With HSE, we obtain for Ga3NAsSb (0 1 0) (space group Imm2) (9.8 Å thin film) a calculated energy band gap of 0.00 eV.